Computed values

At the RPBE//rev-vdW-DF2 level, the reaction Co(CH2CHCH2)(CO)3* → Co(CO)3* + CH2CHCH2* on Co/Si-terminated CoSi(100) precovered with 14.1 Si per nm² (1.56 nm² cell) (remark: the barrier may be far too high, as the path may not begin at the reactant's lowest pose; the surface itself rearranges; DFT didn't follow the whole path; it binds differently on the clean surface) shows an energy of the transition state less that on the clean surface, both relative to the gas of 0.29 eV.